1. InGaZnO4 quenched into the amorphous state at 3 K ps⁻¹, In atom (with a share of the trapped electrons; neighbours O at 2.13, 2.14, 2.16, 2.32 and 2.38 Å; nearest metal In at 2.95 Å; 2.51 Å from the defect) at interstitial H (charge -1; as a hydroxyl; nearest metals In at 2.5 Å, Zn at 2.6 Å, In at 2.6 Å, Ga at 2.8 Å and Zn at 2.8 Å): HSE06 ΔSCF on r2SCAN geometries (remark: not checked against measurements; a learned potential made the glass; it may ionize in a larger cell; metals trap two of the electrons, and in HSE06 such forms are almost never as stable as charge +1; without the cell's charged background, about 0.2 eV higher per unit of positive charge) In 3d chemical shift in binding energy, referenced to the average of all In sites in the defect-free film -0.36 eV